First-principles data

Task: estimate the DFT-PBE result for Cs2LiAlSb2 in No. 72.
Answer: calculated smallest direct gap 1.15 eV

Task: estimate the r2SCAN+rVV10 result for Cs2Ti2BeAs4 in No. 132.
Answer: compression modulus 34 GPa

Q: What does DFT-r2SCAN give for NaPH2 in No. 136?
A: The average volume per atom is 18.4 Å3/atom.

Q: What does DFT-PBE give for NaAlSbCl7 in No. 9?
A: The magnetic moment per atom is 0.00 μB/atom.

Q: What does DFT-PBE give for Cr3Rh3SiP2 in No. 189?
A: The E_f is -0.55 eV atom⁻¹.

Q: What does DFT-HSE06 give for K4Ra2SnAs4 in P63cm?
A: The calculated bandgap is 1.10 eV.

Task: estimate the DFT-r2SCAN result for LaBi2O4I in P4/mmm.
Answer: shear modulus G 35 GPa and elastic modulus (E) 90 GPa

Task: estimate the DFT-r2SCAN result for Ta6FeNi2 in I4/mcm.
Answer: average volume per atom 15.4 Å3/atom

Task: estimate the r2SCAN+rVV10 result for Al3RhO6 in No. 2 (no spin).
Answer: E_f -2.71 eV atom⁻¹

Q: What does DFT-r2SCAN give for HfZr4Sb4 in No. 162?
A: The magnetic moment per atom is 0.00 μB/atom.

Task: estimate the DFT-r2SCAN result for CaCuP in No. 194.
Answer: theoretical density 4.07 g cm⁻³, energy relative to the most stable decomposition products -131 meV atom⁻¹, E_coh 4.12 eV atom⁻¹ and N(EF) 0.037 per eV per atom

Task: estimate the DFT-r2SCAN result for Dy2MgSi2 in No. 127 (remark: 4f moments left out).
Answer: magnetic moment per atom 0.00 μB/atom